An F atom (bonded to Ga of the surface) of the adsorbed product of the step WF6 → WF5* + F* on clean (110) surface of GaAs (coverage 0.74 per nm²) was studied in HSE06 ΔSCF on r²SCAN+rVV10 geometries (remark: not checked against measurements; the product may have lower forms; less sure, as electrons probably drifted into a level that the hole pulls down), where its chemical shift ΔE_b of the fluorine 1s binding energy relative to fluorine bonded to tungsten in WF6 vapour equals -5.42 eV.
Within r²SCAN ΔSCF on r²SCAN+rVV10 geometries, an F atom (bonded to Mo; accepting an H bond from O) of intact adsorbed MoF6 on hydroxylated m-HfO2(-111) with 2.3 terminal OH, 2.3 bridging OH and 2.3 H2O per nm² (coverage 0.76 per nm²) (remark: not checked against measurements; a bond of the surface opens; less sure, as electrons probably drifted into a level that the hole pulls down) is found to have a chemical shift ΔE_b of the fluorine 1s binding energy relative to fluorine bonded to molybdenum in MoF6 vapour of -3.00 eV and a final-state term of ΔBE(F 1s) vs. gas-phase MoF6 (reference F bonded to Mo) of -1.62 eV.
An F atom (bonded to Ta of the surface; one of 3 alike) of reacted ClF3 (split into Cl (on Ta) and 3 × F (on Ta)) on clean, distorted cubic TaN(100) surface (coverage 0.65 per nm²) was studied in r²SCAN ΔSCF on r²SCAN+rVV10 geometries (remark: not checked against measurements; the thin slab distorts; the surface is metastable, as it has a lower form; the slab is probably too thin, so it may be 0.4 eV off; other products may be lower), where its ΔE_B(F 1s) + Φ(adsorbate-free surface), relative to the average over 3 F bonded to Cl in gaseous ClF3 equals -5.63 eV, its initial-state part of the F 1s shift (relative to F bonded to Cl in gaseous ClF3, a mean over 3 such atoms, after adding the adsorbate-free surface's work function) equals -3.13 eV and its final-state (screening) part of the F 1s shift (relative to F bonded to Cl in gaseous ClF3, a mean over 3 such atoms, after adding the adsorbate-free surface's work function) equals -2.50 eV.
An F atom (bonded to C; one of 6 alike) of intact adsorbed hexafluoroacetylacetone (enol) on clean (111) surface of Cu2O (coverage 0.81 per nm²) was studied in r²SCAN ΔSCF on r²SCAN+rVV10 geometries (remark: not checked against measurements; another termination may be more stable; the surface is metastable, as it has a lower form; includes a rearrangement of the slab; at best metastable, as a reacted form is lower; less sure, as electrons probably drifted into a level that the hole pulls down), where its core-level F 1s binding-energy shift relative to F bonded to C in gaseous Hhfac, a mean over 6 such atoms equals -1.99 eV and its final-state (screening) part of the F 1s shift (relative to F bonded to C in gaseous Hhfac, a mean over 6 such atoms) equals -1.75 eV.
Within PBEsol ΔSCF on r²SCAN+rVV10 geometries, an F atom (bonded to Si; one of 4 alike) of intact adsorbed SiF4 on hydroxyl-covered wurtzite-type ZnO(0001) bearing 5.6 bridge-bonded OH groups per square nanometer (coverage 0.92 per nm²) (remark: not checked against measurements; the slab has an unscreened polarization field; a bond of the surface opens) is found to have a chemical shift ΔE_b of the fluorine 1s binding energy relative to fluorine bonded to silicon in SiF4 vapour of -4.61 eV.
Within HSE06 ΔSCF on r²SCAN geometries, a defect pair of substitutional Al on the Si site and substitutional F on the O site (Al_Si–F_O) in zircon (ZrSiO4) (charge 0, atom: F with 1 Al at 1.76 Å and 2 Zr at 2.21 to 2.44 Å, part of the defect) (remark: such values missed their lab check, which had only other elements) is found to have a F 1s BE shift referenced to the fluorine-on-oxygen defect with charge +1 of -1.15 eV.
Within r²SCAN ΔSCF on r²SCAN+rVV10 geometries, an F atom (bonded to H, and to Al of the surface) of intact adsorbed HF on AlN(0001) surface with three F atoms per four surface Al atoms (coverage 1.00 per nm²) (remark: not checked against measurements; the slab has an unscreened polarization field; partly dissociated, with a bond stretched by over 18%; a bond of the surface opens) is found to have a chemical shift ΔE_b of the fluorine 1s binding energy relative to fluorine bonded to hydrogen in HF vapour of -1.31 eV, an initial-state component of the F 1s binding energy shift with respect to F bound to H in gaseous HF of 1.54 eV and a final-state term of ΔBE(F 1s) vs. gas-phase HF (reference F bonded to H) of -2.85 eV.
An F atom (bonded to 3 Mg of the surface) of reacted XeF2 (split into Xe (with no bond to the surface) and 2 × F (on Mg)) on clean (100) surface of MgO (coverage 0.71 per nm²) was studied in HSE06 ΔSCF on r²SCAN+rVV10 geometries (remark: not checked against measurements; other products may be lower), where its chemical shift ΔE_b of the fluorine 1s binding energy relative to fluorine bonded to xenon in XeF2 vapour equals -1.99 eV.
A defect pair of substitutional La on the Ca site and a F self-interstitial (La_Ca–F_i) in cubic calcium fluoride (charge 0, atom: F with 3 Ca at 2.38 to 2.42 Å and 1 La at 2.46 Å, 2.5 Å from the defect) was studied in HSE06 ΔSCF on r²SCAN geometries (remark: such values missed their lab check, which had only other elements), where its F 1s core-level shift (CLS) referenced to the ideal bulk crystal equals 0.30 eV.
An F atom (in HF, which has no bond to the surface; bonded to H; donating an H bond to O) of reacted ClF3 (split into Cl (on Ti), 2 × F (on Ti) and HF (with H from the slab, with no bond to the surface)) on TiN(111) covered by 2/3 ML O + 1/3 ML OH, both on the N sites that continue the bulk lattice (coverage 1.08 per nm²) was studied in RPBE ΔSCF on r²SCAN+rVV10 geometries (remark: not checked against measurements; an idealized termination; other products may be lower), where its ΔE_B(F 1s) + Φ(adsorbate-free surface), relative to the average over 3 F bonded to Cl in gaseous ClF3 equals -4.06 eV.
An F atom (bonded to Si of the surface) of reacted F2 (split into CH3F (with CH3 from the slab, with no bond to the surface) and F (on Si)) on Si(111) with a full monolayer of CH3 in on-top sites (coverage 0.87 per nm²) was studied in HSE06 ΔSCF on r²SCAN+rVV10 geometries (remark: not checked against measurements; other products may be lower), where its F 1s BE shift (reference: F attached to F in F2 vapor) equals -7.36 eV.
An F atom (in CF; bonded to C) of reacted CF2 (split into CF (on W) and F (on W)) on clean W(110) (coverage 0.88 per nm²) was studied in RPBE ΔSCF on r²SCAN+rVV10 geometries (remark: not checked against measurements; other products may be lower), where its F 1s binding energy shift relative to F bonded to C in gas-phase CF2 (work function of the adsorbate-free surface added) equals -5.50 eV.
An F atom (bonded to Si of the surface; F-surface Si 1.65 Å) of reacted ClF3 (split into Cl (on Si) and 3 × F (on Si)) on (2×1)-reconstructed Si0.5Ge0.5(100) with each dimer atom capped by a single H (coverage 0.82 per nm²) was studied in r²SCAN ΔSCF on r²SCAN+rVV10 geometries (remark: not checked against measurements; one random arrangement of the alloy; other products may be lower), where its F 1s chemical shift referenced to gas-phase ClF3, mean of 3 F bonded to Cl equals -2.83 eV, its initial-state F 1s core-level shift vs. F bonded to Cl in gas-phase ClF3, averaged over 3 such atoms equals -0.84 eV and its final-state relaxation contribution to the F 1s core-level binding-energy shift vs. gaseous ClF3 (F bonded to Cl, mean over 3 such atoms) equals -1.99 eV.
An F atom (in F4W; bonded to W; one of 4 alike) of the adsorbed product of the step O-H* + O-WF5* → (O)2WF4* + HF (earlier: WF6 binds at O-H and loses F as HF) on hydroxylated α-Al2O3(0001) slab carrying 15.3 bridging OH groups per square nanometer of surface (coverage 0.73 per nm²) was studied in HSE06 ΔSCF on r²SCAN+rVV10 geometries (remark: not checked against measurements; the product may have lower forms), where its chemical shift ΔE_b of the fluorine 1s binding energy relative to fluorine bonded to tungsten in WF6 vapour equals -4.60 eV.
Within RPBE ΔSCF on r²SCAN+rVV10 geometries, an F atom (bonded to Si of the surface; one of 2 alike) of reacted SF4 (split into F2S (on Ni) and 2 × F (on Si)) on bare NiSi(010), in the setting Pnma, whose b is the shortest axis (coverage 0.89 per nm²) (remark: not checked against measurements; the thin slab distorts; the surface is metastable, as it has a lower form; other products may be lower) is found to have a ΔE_B(F 1s) + Φ(adsorbate-free surface), relative to the average over 4 F bonded to S in gaseous SF4 of -4.22 eV.
Within PBEsol ΔSCF on r²SCAN+rVV10 geometries, an F atom (bonded to Cl, and to Ti of the surface; one of 2 alike) of intact adsorbed ClF3 on pristine anatase TiO2(101) (coverage 0.86 per nm²) (remark: not checked against measurements; at best metastable, as a reacted form is lower; less sure, as electrons probably drifted into a level that the hole pulls down) is found to have an E_B(F 1s) minus E_B of F bonded to Cl in gaseous ClF3 (F–Cl 1.71 Å) of -1.96 eV.
A defect pair of substitutional F on the O site and substitutional Ga on the Zr site (F_O–Ga_Zr) in m-zirconia (charge 0, on the O site with 3 Zr at 2.05 to 2.16 Å, atom: F with 2 Zr at 2.19 to 2.26 Å, 1 Ga at 2.32 Å and 5 O at 2.59 to 2.80 Å, part of the defect) was studied in r²SCAN ΔSCF (remark: such values missed their lab check, which had only other elements), where its F 1s BE shift referenced to the fluorine-on-oxygen defect with charge +1 equals -0.98 eV, its initial-state F 1s binding-energy shift with respect to the F_O defect with charge +1 equals -0.83 eV and its core-hole screening contribution to the F 1s binding-energy shift with respect to substitutional F_O with charge +1 equals -0.15 eV.
A defect pair of substitutional Ge on the Si site and the F interstitial (Ge_Si–F_i) in 4H-silicon carbide (4H polytype, charge -1, on the Si site with 4 C at 1.88 to 1.89 Å, atom: F with 3 Si at 1.87 Å and 6 C at 2.27 to 2.30 Å, part of the defect) was studied in HSE06 ΔSCF on r²SCAN geometries (remark: such values missed their lab check, which had only other elements), where its F 1s BE shift referenced to the fluorine-on-carbon defect with charge +1 equals -2.79 eV.
An F atom (bonded to 2 Al of the surface) of reacted NF3 (split into N (on Al) and 3 × F (on Al)) on clean Al(111) (coverage 0.91 per nm²) was studied in RPBE ΔSCF on r²SCAN+rVV10 geometries (remark: not checked against measurements; other products may be lower), where its F 1s binding energy shift relative to F bonded to N in gas-phase NF3 (work function of the adsorbate-free surface added) equals -4.75 eV.
An F atom (bonded to Hf, and to Co of the surface; one of 2 alike) of intact adsorbed HfF4 on clean Co(0001) (coverage 1.19 per nm²) was studied in RPBE ΔSCF on r²SCAN+rVV10 geometries (remark: not checked against measurements), where its F 1s binding energy shift relative to F bonded to Hf in gas-phase HfF4 (work function of the adsorbate-free surface added) equals -3.56 eV.
Within HSE06 ΔSCF on r²SCAN geometries, a defect pair of substitutional Hf on the In site and the F interstitial (Hf_In–F_i) in bixbyite indium oxide in Ia-3 (charge 0, on the In site with 6 O at 2.13 to 2.23 Å, atom: F with 1 Hf at 2.10 Å, 2 In at 2.21 to 2.27 Å and 6 O at 2.35 to 2.69 Å, part of the defect) (remark: such values missed their lab check, which had only other elements) is found to have a F 1s BE shift referenced to the fluorine-on-oxygen defect with charge +1 of -1.24 eV.
Within r²SCAN ΔSCF, F on O's site next to Ge on Y's site in cubic Y2O3 in Ia-3 (charge 0, on the Y site with 6 O at 2.28 Å, atom: F with 3 Y at 2.25 to 2.42 Å and 2 O at 2.75 to 2.78 Å, part of the defect) (remark: such values missed their lab check, which had only other elements) is found to have a F 1s BE shift referenced to the fluorine-on-oxygen defect with charge +1 of -1.06 eV, an initial-state F 1s binding-energy shift with respect to the F_O defect with charge +1 of -0.99 eV and a core-hole screening contribution to the F 1s binding-energy shift with respect to substitutional F_O with charge +1 of -0.07 eV.
Within RPBE ΔSCF on r²SCAN+rVV10 geometries, an F atom (bonded to C; one of 3 alike) of intact adsorbed CF3 on (2×2)-O_hcp/Ru(0001) at θ_O = 0.25 (coverage 0.99 per nm²) (remark: not checked against measurements) is found to have a F 1s binding energy shift relative to F bonded to H in gas-phase HF (work function of the adsorbate-free surface added) of -3.74 eV.
A defect pair of substitutional F on the O site and the H interstitial (F_O–H_i) in alpha-quartz germanium dioxide in P3121 (charge 0, atom: F with 1 Ge at 1.75 Å, part of the defect) was studied in PBEsol ΔSCF on r²SCAN geometries (remark: such values missed their lab check, which had only other elements), where its F 1s BE shift referenced to the fluorine-on-oxygen defect with charge +1 equals -2.69 eV.
An F atom (bonded to Mo, and to Ga of the surface; one of 3 alike) of intact adsorbed MoF6 on hydroxylated β-Ga2O3(010) surface with 5.8 terminal and 5.8 bridging OH groups per nm² (coverage 0.73 per nm²) was studied in HSE06 ΔSCF on r²SCAN+rVV10 geometries (remark: not checked against measurements; at best metastable, as a reacted form is lower; a bond of the surface opens), where its chemical shift ΔE_b of the fluorine 1s binding energy relative to fluorine bonded to molybdenum in MoF6 vapour equals -2.58 eV.
Within all-electron r²SCAN ΔSCF on r²SCAN+rVV10 geometries, an F atom (bonded to Ti; one of 4 alike) of gaseous titanium tetrafluoride (TiF4) (isolated molecule) is found to have a chemical shift ΔE_b of the fluorine 1s binding energy relative to fluorine bonded to hydrogen in HF vapour of -1.46 eV.
An F atom (bonded to Ta; one of 3 alike) of intact adsorbed TaF5 on bare NiAl(110) (coverage 1.08 per nm²) was studied in PBEsol ΔSCF on r²SCAN+rVV10 geometries (remark: not checked against measurements), where its ΔE_B(F 1s) + Φ(adsorbate-free surface), relative to the average over 5 F bonded to Ta in gaseous TaF5 equals -3.32 eV.
An F atom (bonded to C, and to Ti of the surface; F-C 1.57 Å, F-surface Ti 2.10 Å; one of 2 alike) of intact adsorbed hexafluorobutadiene on bare TiSi2 (001) substrate (C54 phase) (coverage 0.64 per nm²) was studied in r²SCAN ΔSCF on r²SCAN+rVV10 geometries (remark: not checked against measurements; the thin slab distorts; the surface is metastable, as it has a lower form; at best metastable, as a reacted form is lower), where its ΔE_B(F 1s) + Φ(adsorbate-free surface), relative to the average over 2 F bonded to C in gaseous C4F6 equals -4.85 eV, its initial-state part of the F 1s shift (relative to F bonded to C in gaseous C4F6, a mean over 2 such atoms, after adding the adsorbate-free surface's work function) equals -0.76 eV and its final-state (screening) part of the F 1s shift (relative to F bonded to C in gaseous C4F6, a mean over 2 such atoms, after adding the adsorbate-free surface's work function) equals -4.09 eV.
Within r²SCAN ΔSCF on r²SCAN+rVV10 geometries, an F atom (in F3S, which has no bond to the surface; bonded to S; F-S 1.57 Å; one of 2 alike) of reacted SF6 (split into F3S (with no bond to the surface), F (on In), F (on As) and F (on Ga)) on clean (110) surface of In0.5Ga0.5As (coverage 0.69 per nm²) (remark: not checked against measurements; the alloy is an ordered stand-in; other products may be lower; less sure, as electrons probably drifted into a level that the hole pulls down; a charge-transfer final state, so the main line may lie higher) is found to have a chemical shift ΔE_b of the fluorine 1s binding energy relative to fluorine bonded to sulfur in SF6 vapour of -1.95 eV and a final-state term of ΔBE(F 1s) vs. gas-phase SF6 (reference F bonded to S) of -2.56 eV.
Within r²SCAN ΔSCF on r²SCAN+rVV10 geometries, an F atom (in HF, which has no bond to the surface; bonded to H; accepting 2 H bonds from O, donating an H bond to O) of reacted atomic F (turned into HF (with H from the slab, with no bond to the surface)) on α-cristobalite SiO2(101) with 4.9 single silanols per nm² (coverage 0.61 per nm²) (remark: not checked against measurements; other products may be lower; less sure, as electrons probably drifted into a level that the hole pulls down) is found to have a chemical shift ΔE_b of the fluorine 1s binding energy relative to fluorine bonded to hydrogen in HF vapour of -1.96 eV and a final-state term of ΔBE(F 1s) vs. gas-phase HF (reference F bonded to H) of -2.28 eV.
Within r²SCAN ΔSCF on r²SCAN+rVV10 geometries, an F atom (bonded to 3 Mo of the surface; one of 2 alike) of reacted ClF3 (split into Cl (on Mo) and 3 × F (on Mo)) on Mo(110) with half a monolayer of O adsorbed at three-fold hollows in a (2×1) pattern (coverage 0.89 per nm²) (remark: not checked against measurements; other products may be lower) is found to have a ΔE_B(F 1s) + Φ(adsorbate-free surface), relative to the average over 3 F bonded to Cl in gaseous ClF3 of -3.55 eV, an initial-state part of the F 1s shift (relative to F bonded to Cl in gaseous ClF3, a mean over 3 such atoms, after adding the adsorbate-free surface's work function) of -0.43 eV and a final-state (screening) part of the F 1s shift (relative to F bonded to Cl in gaseous ClF3, a mean over 3 such atoms, after adding the adsorbate-free surface's work function) of -3.12 eV.